First-principles data

v2-sregTM gives the (110) surface of Ta2WMo [P4mm] (6.8 Å film) a density of states within about 0.2 eV of the Fermi energy of 1.030 states/eV per atom. r²SCAN+rVV10 predicts that the (100) surface of CoVO4 [Cmcm] (8.1 Å film) has a CBM depth below vacuum of 6.05 eV. PBEsol+SOC gives Fe3As [P63/mmc] a calculated E_g of 0.00 eV. PET-OMAD-S (machine-learned potential) predicts that the (010) facet of Pt3SSe3Te2 [Cm] (3.9 Å film) has a surface formation energy of 0.55 J/m^2. HSE06 gives the (010) facet of AgCdInSe3 [Cm] (8.5 Å film) a surface formation energy of 0.27 J/m^2. HSE06 gives the (110) surface of NiSbO2 [C2221] (8.8 Å film) a highest spin moment of any atom of 1.071 Bohr magnetons. r2SCAN gives In3BAs2Sb2 [Cm] a volume per atom of 27.1 Å3/atom. PET-OMat-S (machine-learned potential) predicts that the (100) surface of ZrCoSi [Pnma] (16.0 Å film) has a surface formation energy of 2.17 J/m^2. r2SCAN gives a neutral Se monovacancy (V_Se) (site 2 of 3) in ordered Y2Se2.5Te0.5 [C2/m] (30-atom cell) a calculated largest spacing between adjacent energy levels near the Fermi level of 1.185 eV and a calculated ε(lowest unoccupied) − ε(highest occupied) of 0.000 eV. GAM predicts that a F atom occupying a N lattice site (F_N) (next to 6 Zr) in ordered Hf0.25Zr0.75N [P4/mmm] (1 in 16) (remark: doubtful: it includes the strain energy of another functional's geometry) has a substitution energy of -0.44 eV. r2SCAN gives ordered Cd0.25Hg0.75Sn0.5Si0.5P2 [C2] an energy relative to the composition-weighted average of Hg2SnSiP4 and Cd2SnSiP4 in their Ama2 forms of -0.694 meV atom⁻¹. r2SCAN predicts that GdSiO [C2/m] has a calculated largest spacing between adjacent energy levels near the Fermi level of 0.735 eV and a calculated ε(lowest unoccupied) − ε(highest occupied) of 0.735 eV. HSE06 gives a (10-10) film of Zr6CO2 (about 15 Å thick (on the ordered crystal's own axes), with S for the outermost O) a density of states within about 0.2 eV of the Fermi energy of 0.593 states/eV per atom. PET-OMat-S (machine-learned potential) predicts that a Bi atom occupying an Au lattice site (Bi_Au) in L12 Au3Cu (1 in 24) has a substitution energy of 0.79 eV. r2SCAN predicts that TaNi2Al3 [P4/mmm] has a density of states within about 0.4 eV of the Fermi energy of 0.394 states/eV per atom. HSE06 predicts that a neutral Sc monovacancy (V_Sc) (site 1 of 2) in ordered YSc1.5In1.5N4 [Cmm2] (32-atom cell) has a calculated largest spacing between adjacent energy levels near the Fermi level of 1.586 eV, a calculated ε(lowest unoccupied) − ε(highest occupied) of 0.000 eV, a net spin magnetization integrated over the cell of 3 Bohr magnetons and a highest spin moment of any atom of 0.450 Bohr magnetons. BEEF-vdW predicts that Ru3Co4Rh [Pmm2] has a net spin moment of 0.73 μB per atom. r2SCAN gives a neutral Sn vacancy in SnSb3 [Pmm2] (32-atom cell, Sn-rich) (remark: doubtful) an energy of formation of 0.88 eV. r2SCAN gives a Ru atom occupying an Ir lattice site (Ru_Ir) in IrGe4 [P3121] (1 in 6) a density of states within about 0.4 eV of the Fermi energy of 0.233 states/eV per atom. PET-OMat-S (machine-learned potential) predicts that the (100) facet of Cu8Ge [I4/mmm] (11.4 Å film) has a surface formation energy of 1.55 J/m^2. r²SCAN+D3(BJ) predicts that a Pd atom occupying a Rh lattice site (Pd_Rh) in Mg3TiRh4 [P4/mmm] (1 in 16) has a substitution energy of -0.27 eV. HSE06 predicts that the (100) facet of CaIr2GaSi [P4/nmm] (4.1 Å film) has a calculated E_g of 0.00 eV. PBEsol predicts that a Ga atom occupying an Al lattice site (Ga_Al) in tetragonal Pt3Al [P4/mbm] (1 in 8) has a substitution energy of 0.97 eV. r²SCAN+D3(BJ) predicts that a neutral Ti monovacancy (V_Ti) (site 3 of 3) in Ti3GaC [Cmmm] (30-atom cell, from the pure elements) has an energy of formation of 3.10 eV.